Relaxed structures from a DFT study of C on B's site next to Mg on B's site in BN (F-43m)

They can include metastable forms, forms that only their symmetry keeps from distorting, and reference structures, such as a clean host or a free molecule. Many lattices were held, and may come from another functional. Learned potentials proposed many of the starting structures, and made any amorphous part.

A supercell with the defect (106 B, 1 C, 1 Mg and 108 N atoms), relaxed in r2SCAN:
216
Lattice="0 10.8294 0 -10.8294 0 0 0 0 10.8294" pbc="T T T"
B -7.189 0.026 0.041
B -3.616 0.007 0.004
B -5.402 1.821 0.006
B -7.218 3.609 0
B -3.609 3.612 0
B -0.001 3.61 0
B -9.02 5.413 0.004
B -1.814 5.405 0.001
B -0.001 7.192 0.041
Mg -9.005 9.034 0.018
B -5.416 9.025 0.001
B -1.811 9.045 0.002
N -9.926 0.89 0.886
N -6.279 0.942 0.907
N -2.71 0.907 0.904
N -8.122 2.706 0.902
N -4.503 2.718 0.903
N -0.905 2.708 0.901
N -9.929 4.51 0.903
N -6.314 4.51 0.902
N -2.712 4.508 0.901
N -8.124 6.314 0.9
N -4.507 6.316 0.901
N -0.936 6.292 0.896
N -6.311 8.126 0.9
N -2.701 8.123 0.893
N -4.508 9.931 0.905
N -0.91 9.925 0.898
N -10.072 7.979 1.048
N -7.964 10.083 1.06
B -8.983 0.026 1.835
B -5.4 0.012 1.816
B -1.807 0.002 1.807
B -7.209 1.819 1.815
B -3.608 1.811 1.808
B 0.001 1.8 1.8
B -9.024 3.609 1.806
B -5.412 3.614 1.807
B -1.806 3.609 1.806
B -7.221 5.417 1.803
B -3.611 5.414 1.805
B -0.005 5.404 1.812
B -9.056 7.194 1.833
B -5.415 7.223 1.802
B -1.814 7.214 1.811
B -3.609 9.028 1.805
B -0.024 8.987 1.836
B -7.188 9.063 1.836
N -8.117 0.942 2.745
N -4.503 0.91 2.715
N -0.901 0.901 2.705
N -9.928 2.707 2.707
N -6.31 2.717 2.714
N -2.706 2.708 2.709
N -8.122 4.51 2.71
N -4.511 4.514 2.708
N -0.908 4.507 2.71
N -9.932 6.283 2.743
N -6.317 6.319 2.707
N -2.713 6.313 2.71
N -8.124 8.126 2.713
N -4.507 8.122 2.709
N -0.938 8.118 2.743
N -9.924 9.924 2.712
N -6.277 9.934 2.748
N -2.709 9.929 2.71
B -7.207 0.012 3.623
B -3.606 0.003 3.613
B -9.018 1.821 3.622
B -5.41 1.81 3.614
B -1.803 1.805 3.609
B -7.217 3.614 3.612
B -3.61 3.611 3.61
B -0.001 3.607 3.611
B -9.029 5.403 3.623
B -5.416 5.417 3.608
B -1.808 5.411 3.61
B -7.222 7.223 3.608
B -3.613 7.218 3.61
B -0.009 7.21 3.621
B -9.023 9.025 3.608
B -5.399 9.031 3.624
B -1.818 9.02 3.622
B -10.826 10.828 3.607
N -9.928 0.907 4.515
N -6.309 0.91 4.521
N -2.704 0.904 4.514
N -8.121 2.718 4.521
N -4.509 2.71 4.515
N -0.904 2.706 4.513
N -9.929 4.506 4.522
N -6.316 4.514 4.513
N -2.709 4.51 4.513
N -8.124 6.316 4.518
N -4.513 6.316 4.511
N -0.909 6.311 4.519
N -9.931 8.121 4.516
N -6.316 8.122 4.517
N -2.715 8.12 4.519
N -8.119 9.931 4.516
N -4.5 9.929 4.524
N -0.905 9.928 4.515
B -9.02 0.007 5.408
B -5.41 0.003 5.418
B -1.805 0 5.411
B -10.828 1.808 5.411
B -7.216 1.811 5.416
B -3.609 1.806 5.415
B -9.024 3.612 5.415
B -5.414 3.611 5.414
B -1.806 3.609 5.414
B -7.219 5.414 5.412
B -3.612 5.412 5.412
B -0.005 5.413 5.417
B -9.027 7.221 5.415
B -5.414 7.218 5.411
B -1.812 7.213 5.411
B -7.219 9.028 5.415
B -3.609 9.022 5.415
B -0.002 9.025 5.407
N -8.12 0.907 6.314
N -4.51 0.904 6.32
N -0.907 0.9 6.318
N -9.929 2.714 6.311
N -6.315 2.708 6.319
N -2.707 2.707 6.317
N -8.123 4.508 6.312
N -4.511 4.51 6.316
N -0.905 4.512 6.318
N -9.932 6.324 6.324
N -6.314 6.313 6.311
N -2.709 6.314 6.315
N -8.131 8.123 6.324
N -4.505 8.12 6.309
N -0.91 8.119 6.312
N -9.929 9.932 6.312
N -6.314 9.929 6.315
N -2.706 9.927 6.318
B -10.821 0.016 7.196
B -7.217 0.002 7.217
B -3.612 0 7.219
B -9.025 1.821 7.204
B -5.415 1.805 7.221
B -1.806 1.808 7.218
B -7.218 3.609 7.217
B -3.61 3.609 7.218
B -0.001 3.613 7.217
B -9.023 5.405 7.21
B -5.413 5.411 7.216
B -1.808 5.411 7.216
B -7.213 7.214 7.21
B -3.613 7.213 7.212
B -0.019 7.219 7.214
B -9.022 9.045 7.213
B -5.402 9.02 7.206
B -1.825 9.009 7.198
N -9.932 0.932 8.087
N -6.319 0.901 8.123
N -2.707 0.9 8.117
N -8.123 2.708 8.119
N -4.511 2.705 8.12
N -0.907 2.713 8.117
N -9.93 4.511 8.12
N -6.314 4.507 8.116
N -2.706 4.512 8.119
N -8.128 6.292 8.088
N -4.505 6.311 8.115
N -0.904 6.32 8.12
N -6.281 8.118 8.086
N -2.712 8.119 8.114
N -9.964 8.163 8.141
N -8.126 9.925 8.114
N -4.509 9.928 8.119
N -0.917 9.9 8.107
B -9.054 0.018 8.976
B -1.828 0.016 9.032
B -7.224 1.8 9.024
B -3.612 1.808 9.025
B -0.008 1.821 9.016
B -9.024 3.61 9.023
B -5.413 3.607 9.023
B -1.807 3.613 9.022
B -10.827 5.414 9.027
B -7.212 5.404 9.019
B -3.606 5.413 9.019
B -8.983 7.192 9.023
B -5.402 7.21 9.015
B -1.81 7.219 9.005
B -7.188 8.986 9
B -3.617 9.025 9.022
C -0.035 9.067 8.989
B -5.417 10.828 9.028
N -10.106 10.017 9.747
N -7.975 7.978 9.782
N -8.138 0.89 9.927
N -4.51 0.907 9.926
N -0.937 0.931 9.921
N -9.931 2.708 9.923
N -6.317 2.707 9.925
N -2.713 2.714 9.925
N -8.121 4.51 9.924
N -4.502 4.506 9.924
N -0.904 4.511 9.924
N -9.923 6.317 9.93
N -6.281 6.283 9.921
N -2.7 6.324 9.922
N -4.508 8.121 9.923
N -0.883 8.163 9.89
N -6.312 9.924 9.93
N -2.712 9.932 9.924
B -0.048 0.018 10.799
B -9.027 1.8 10.826
B -1.82 1.821 10.828
B -5.401 5.403 10.824
B -7.19 7.194 10.797
B -3.609 7.221 10.826
